DFT-r2SCAN predicts that Ag2 Ge1 Te3(100) surface [Imm2, no. 44] (film 8.9 angstroms in thickness) has an electron affinity χ of 4.50 eV. DFT-PBEsol predicts that scandium niobate(010) surface [C2/c, no. 15] (film 10.5 angstroms in thickness) (remark: doubtful: the cells may differ in a second way, such as a distortion that only some of them made, so their differences needn't come from the stated change) has an electron affinity χ of 3.28 eV.